Within PBE+U, Cu3MnO3 (P42/mnm) is found to have a largest local spin magnetic moment μ_spin of 3.920 Bohr magnetons.